Simulation summary

According to DFT-r2SCAN, Ga_As near the Al2O3/As-terminated GaAs(001) interface (1.5 Å into the GaAs from interface 2, the lower As-terminated (001) face of GaAs against Al2O3, at a site bonded to 1 Al + 1 As + 2 Ga) (remark: one site in one model; includes a wider rearrangement of the stack; not converged with the cell's size; the same calculation in HSE06 missed its lab check) has an E_t − E_v (+2/0), GaAs of 0.08 eV.